First-principles data

DFT-PBEsol gives CaIrCu [Imma] a volume per atom of 16.7 Å3/atom.